Simulation summary

(0001) face of ruthenium with 25% of its hcp hollows filled by oxygen in a 2×2 superstructure, C atom (bonded to H and 2 C, and to Ru of the surface; one of 2 alike) of intact adsorbed NiCp2, surface coverage 0.99 nm⁻² by PBEsol ΔSCF on r2SCAN+rVV10 geometries (remark: its lab check passed, but had no case like this; partly dissociated, with a bond stretched by over 18%) -> E$_{B}$(C 1s) (E$_{F}$ = 0, calibrated to one experimental line) 283.47 eV
bare TiC(100), ordered monolayer of the phosphonic acid C4H11O3P (R-PO(OH)2 → RPO3H* + ½ H2, R = butyl), 3.57 molecules per nm², 1 per cell by rev-vdW-DF2 (remark: not checked against measurements) -> reaction energy per molecule relative to the uncoated surface and gas-phase molecules (negative = favorable) -2.06 eV, area-normalised energy of reaction between the uncoated substrate and the vapour (negative when exothermic) -7.4 eV/nm², work function of the unfunctionalized surface 4.68 eV
the aqueous cleavage of the Ge-Si bond of Ge(SiH3)2(OH)-SiH3 (a cluster model of SiGe) by water (helped by NH3), 3 further explicit waters, etchant at 1 mol/L, an alternative to the lowest path found, direct path with no adduct by r2SCAN-D4/SMD//B3LYP-D4 (remark: this method missed its lab check; rough, as a constrained structure stands in for a saddle; ωB97M-V's barriers for Ge and SiGe are far above those from measured etch rates) -> Gibbs energy of activation at 25 °C taken as the largest increase from the reactants or any preceding minimum 116.3 kJ mol⁻¹
ferroelectric o-phase (Pca21) ZrO$_{2}$ (111) layer between two grounded Ru (0001) contacts, 6 cation planes thick, hcp Ru strained to fit the film, abrupt single-domain model, polarization counted from cubic fluorite, with 1/2 O removed for each outermost cation at its top interface by RPBE on r2SCAN+rVV10 geometries (remark: not checked against measurements) -> shift in the average of the top and bottom electron barriers on switching the polarization from down to up -0.12 eV, ΔE (P$_{up}$ state minus P$_{down}$ state) -0.16 J/m2
homogeneous gas reaction in which MoO$_{2}$F$_{2}$ and SiCl$_{4}$ swap ligands to yield MoO$_{2}$ClF and SiCl$_{3}$F by ωB97X-D3(BJ) -> d(Mo-F) for the reacting bond of reactant 1 1.84 angstrom, Mayer bond order of the reacting Mo-F bond in the first reactant 0.82, Hirshfeld partial charge on the Mo atom of the first reactant 1.10 e, internuclear distance of the reacting Si–Cl bond in the second reactant 2.02 angstrom, MBO of the reacting Si–Cl bond in reactant 2 1.25, Si Hirshfeld charge (reactant 2) 0.34 e
Ga–P bond cleavage in Ga(OH)$_{2}$(H$_{2}$O)-PH$_{2}$ (a cluster model of GaP) by H$_{3}$PO$_{4}$ in aqueous solution, 6 additional explicit waters, etchant concentration 1 mol/L, via initial coordination of the entering group to the metal by r2SCAN-D4/SMD//B3LYP-D4 (remark: this method missed its lab check; in ωB97M-V/SMD it lies below a neighboring minimum, so is no barrier from that side; includes the metal's uptake of water; the metal may hold too few waters) -> ΔG(TS3, Ga–P cleavage) vs. separated reactants at 25 °C -28.8 kJ mol⁻¹
reaction Ir(C2H4)2(Cp)* → Ir(cyclo[CCHCHCHCH])(C2H4)2* + H* on Ir(111) precovered with 1.9 (Cp) per nm², 1.61 nm² surface supercell by rev-vdW-DF2 (remark: this method missed its lab check on clean surfaces' barriers; the layer has a lower arrangement that the search missed; the barrier may be too high, as the path starts above the reactants' lowest state) -> E$_{a}$ from the adsorbed reactant 0.42 eV
elementary step RhCl(CO)$_{2}$* + O* → RhCl(CO)* + CO$_{2}$* on Rh(100) by r2SCAN+rVV10//rev-vdW-DF2 (remark: the same calculation in rev-vdW-DF2 missed its lab check; the saddle is only one stage's, and another may be higher; a lower path, on which other bonds change too, may exist; DFT didn't follow the whole path) -> activation barrier with respect to the separately adsorbed reactants 1.43 eV
peracetic acid (PAA) oxidation of the Si–Si bond of the Si model cluster SiF$_{3}$–Si(OH)$_{3}$ in aqueous solution, 3 more waters included explicitly, 1 mol dm⁻³ etchant, oxidation proceeds stepwise by ωB97M-V/SMD//B3LYP-D4 (remark: this method missed its lab check) -> ΔG of the reactant complex vs. separated reactants (25 °C) 9.0 kJ mol⁻¹, ΔG‡(TS1) vs. separated reactants (Si–O formation + H transfer, 25 °C) 26.2 kJ mol⁻¹, Gibbs free energy of the intermediate (adduct) relative to the separated reactants at 25 °C 12.3 kJ mol⁻¹, G(TS2) − G(separated reactants) for Si–O bond making, Si–Si and O–O bond breaking and H transfer at 25 °C 35.2 kJ mol⁻¹, ΔG of the product complex vs. separated reactants (25 °C) -575.7 kJ mol⁻¹
MoSi$_{2}$ (space group I4/mmm), Nb at the Mo position (Nb$_{Mo}$), chemical-potential range limited by precipitation of the pure elements or by vacancies forming spontaneously, without other compounds as competing phases by optB86b-vdW on r2SCAN geometries (remark: not checked against measurements; may not be converged with the cell's size) -> Nb impurity formation energy in the Mo-rich limit, referenced to bulk Nb 0.10 eV, Nb impurity formation energy in the Si-rich limit, referenced to bulk Nb -1.28 eV
BaF$_{2}$ (space group Fm$\bar{3}$m), fluorite, sheared on the (001) plane in the [100] direction, all other stresses relaxed to zero by RPBE (remark: the same calculation in r2SCAN missed its lab check; in r2SCAN an instability sets in before the peak) -> ideal shear strength (ISS) taken as the first peak in true stress 5.10 GPa
amorphous Ga-Zn oxide (Ga:Zn = 1:5), Zn atom (bonded to 4 O; 3.51 Å from the defect) at an O vacancy (charge +2; the missing O was bonded to 1 Ga and 2 Zn; nearest metals Zn at 1.8 Å, Zn at 1.8 Å, Ga at 2.9 Å, Zn at 3.1 Å and Zn at 3.5 Å) by r²SCAN (remark: such values missed their lab check; a learned potential made the glass) -> QCC C_Q for Zn-67 -20.0 MHz, electric field gradient asymmetry parameter 0.51
monoclinic HfO$_{2}$ (space group P2$_{1}$/c), W at the Hf position adjacent to a H interstitial defect (W$_{Hf}$–H$_{i}$), total magnetic moment 1 μB for q = 0 and 2 μB for q = -1 by HSE06 (remark: such values missed their lab check) -> Franck–Condon shift d$_{FC}$ in charge state 0, from the geometry of charge state -1 1.38 eV, Huang–Rhys factor S for relaxation in charge state 0 from the geometry of charge state -1 36, effective phonon frequency ħΩ for charge state 0 in the 0/-1 configuration coordinate diagram 33 meV, Franck–Condon shift d$_{FC}$ in charge state -1, from the geometry of charge state 0 1.23 eV, Huang–Rhys factor S for relaxation in charge state -1 from the geometry of charge state 0 39, effective phonon frequency ħΩ for charge state -1 in the 0/-1 configuration coordinate diagram 26 meV
single oxygen vacancy near the interface between (100)-oriented orthorhombic HfO$_{2}$ and the amorphous SiO$_{2}$ beneath it, 1.9 Å into the amorphous SiO2 from interface 1, total charge 0, reaction: Si-Si + H2 → Si-H + H-Si by r2SCAN + transition-state theory with a kT/h prefactor (remark: one path at one site in one model; may include a change elsewhere in the stack; not checked against measurements) -> log10 of the zero-point-energy-corrected forward reaction frequency in Hz (s⁻¹) at 125 °C -17.4, log10 of the zero-point-energy-corrected forward reaction frequency in Hz (s⁻¹) at 400 °C -4.8
amorphous mixed oxide of indium, gallium and zinc in the atomic proportions 5:1:6, Zn atom (bonded to 4 O; 3.72 Å from the defect) at an O vacancy (charge 0; the missing O was bonded to 2 In and 2 Zn; nearest metals In at 1.6 Å, In at 1.9 Å, Zn at 2.3 Å, Zn at 2.7 Å and Zn at 2.9 Å) by r²SCAN (remark: not checked against measurements; a learned potential made the glass; with the core hole its sign may differ) -> initial-state zinc 1s core-electron binding energy minus its mean value in the film without defects 0.01 eV, initial-state Zn 1s core-level binding energy shift relative to the same atom in the defect-free structure -0.08 eV
o-Hf$_{0.5}$Zr$_{0.5}$O$_{2}$(100) on a-SiO$_{2}$, O atom (bonded to 1 H at 0.96 Å, 2 Hf at 2.21 to 2.37 Å and 1 Zr at 2.29 Å; bonded to the added H; 4.5 Å into the orthorhombic Hf0.5Zr0.5O2 from the interface) at interstitial H (charge +1; 3.9 Å into the orthorhombic Hf0.5Zr0.5O2 from the interface) in a stack by HSE06 ΔSCF (remark: atoms' shifts narrowly missed their lab check; one small model of the interface; the alloy is an ordered stand-in) -> O 1s chemical shift relative to the same atom in the absence of the defect 2.63 eV
bare β-Si3N4(0001), C atom (bonded to 2 F and C, and to Si of the surface) of intact adsorbed hexafluorobutadiene, coverage 0.67 per nm² by HSE06 ΔSCF on r2SCAN+rVV10 geometries (remark: its lab check passed, but had no case like this; the surface is metastable, as it has a lower form; at best metastable, as a reacted form is lower) -> C 1s BE (vs. E$_{vac}$ of the adsorbate-free surface, one-point calibration to experiment) 294.41 eV
reaction 27/2 ScSi(s) + Sc(acac)3(g) → 2 Sc2O3(s) + 21/2 ScH2(s) + 27/2 SiC(s) + 3/2 C(s), acac: acetylacetonate by RPBE//rev-vdW-DF2 (remark: this method missed its lab check, putting depositions too far uphill) -> electronic contribution to the reaction energy -14.41 eV, reaction free energy ΔG(T = 200 °C, p$_{i}$ = 1 bar for each gas) -13.25 eV, reaction free energy ΔG(T = 300 °C, p$_{i}$ = 1 bar for each gas) -12.54 eV, reaction free energy ΔG(T = 400 °C, p$_{i}$ = 1 bar for each gas) -11.85 eV
intermediate of the gas-phase ligand exchange Ta((CH3)3CN)(N(CH3)2)3 + BCl3 → Ta((CH3)3CN)(N(CH3)2)2Cl + BCl2N(CH3)2, 2S+1 = 1, both reactant-side and product-side bonds present by ωB97X-D3(BJ) -> Ta-N internuclear distance for the bond broken in going from reactants to products 2.32 angstrom, Mayer bond order of the reaction's scissile Ta–N bond 0.36, B-Cl internuclear distance for the bond broken in going from reactants to products 1.89 angstrom, Mayer bond order of the reaction's scissile B–Cl bond 0.98, Ta–Cl distance (bond formed in the reaction) 2.76 angstrom, Mayer bond index of the Ta-Cl bond that the reaction creates 0.33
gaseous W(CO)5(SMe2), name: pentacarbonyl(dimethyl sulfide)tungsten by ωB97X-D3(BJ) -> net Hirshfeld charge on the W atom -0.03 e, lowest sum of C and O Hirshfeld charges within one carbonyl ligand -0.09 e, Hirshfeld charge of the most positive CO ligand -0.02 e, Hirshfeld charge on the dimethyl sulfide ligand 0.26 e
the gas-phase protolysis TaBr3Cl2 + HCl → TaBr2Cl3 + HBr by CCSD(T)//ωB97X-D3(BJ) (remark: the same calculation in ωB97M-V missed its lab check on transition metals' reaction enthalpies) -> enthalpy of reaction at 298 K 1.0 kJ mol⁻¹
Re-doped 2H-MoS$_{2}$ (P63/mmc) with 4.17% of Mo sites substituted (7.7×10²⁰ cm⁻³), bulk layered phase, periodic dopants (q = 0), cell fixed to the undoped r2SCAN+rVV10 lattice by r2SCAN on r2SCAN+rVV10 geometries (remark: the same calculation in HSE06 missed its lab check) -> relative SOC correction to m$_{opt}$ for the undoped host with rigid bands at the same electron concentration n 0.0 %
MgAl$_{2}$O$_{4}$ (amorphous), one Ar atom, at one cell's bottleneck, in a ring of 3 Al, 3 Mg and 6 O atoms, centred 1.5 Å from the nearest atom of the undisturbed glass, closest contact Ar to Mg 2.57 Å by r2SCAN+rVV10 (remark: a learned potential made the glass; bonds of the glass change) -> diffusion jump length λ 1.3 angstrom, largest net atomic displacement in the glass network on barrier crossing 1.6 angstrom, migration energy E$_{m}$ for that individual jump from its shallower side, computed with coarser settings 0.53 eV, single-jump E$_{a}$ from the more stable side (coarser settings) 0.79 eV
Si(110):H (one H atop each top-layer Si atom) at an added H coverage of 9.6 per nm², surface unit cell of 1.25 nm² by r2SCAN+rVV10 (remark: a rebuilt layer, which a real surface needn't reach; this method missed its lab check on level shifts) -> VBM of the upper half of the slab vs. vacuum -4.93 eV